{"compound": "AlN", "system": "substitutional Ge on the Al site complexed with substitutional Ga on the Al site, charge 0, spin 1/2, about Cs symmetry, nucleus: N with 3 Al at 1.86 to 1.90 Å and 1 Ge at 1.97 Å, 1.97 Å from the atom with the most spin, mean of 2 alike", "method": "DD-PBE0 on HSE06 geometries", "remark": "this charge is never the stable one", "a_iso(¹⁴N) [MHz]": 79.2, "nitrogen-14 anisotropic hyperfine parameter (A∥ − a)/2 [MHz]": 6.32, "quadrupolar coupling constant C_Q for nitrogen-14 [MHz]": 1.44, "integrated spin magnetization in the atom's Voronoi volume [electrons]": 0.146}
{"compound": "GaN", "system": "F in an interstitial position complexed with substitutional Li on the Ga site, charge -2, spin 1/2, about Cs symmetry, nucleus: N with 3 Ga at 1.88 to 1.93 Å, with the most spin", "method": "PBEsol on HSE06 geometries", "a_iso(¹⁴N) [MHz]": 25.7, "nitrogen-14 anisotropic hyperfine parameter (A∥ − a)/2 [MHz]": 33.4, "quadrupolar coupling constant C_Q for nitrogen-14 [MHz]": 2.91, "integrated spin magnetization in the atom's Voronoi volume [electrons]": 0.689}
{"compound": "BN", "space_group": "F-43m", "system": "B-site vacancy complexed with substitutional O on the N site, charge 0, spin 1, about C3v symmetry, nucleus: N with 4 B at 1.56 to 1.58 Å, 2.46 Å from the atom with the most spin, mean of 6 alike", "method": "r2SCAN on HSE06 geometries", "remark": "in a test radical the isotropic part was over 25% off the all-electron value", "a_iso(¹⁴N) [MHz]": 3.51, "nitrogen-14 anisotropic hyperfine parameter (A∥ − a)/2 [MHz]": 1.24}